First-principles data

KLiPaSe3 (Cmcm) / r2SCAN+rVV10 shifted to the HSE06 gap / computed onset above band gap: 0.24 eV / onset of direct absorption at 10 per μm: 4.46 eV / direct absorption at 589 nm: 0.00 per μm / efficiency of an ideal solar cell 0.5 μm thick by direct absorption: 9.5 %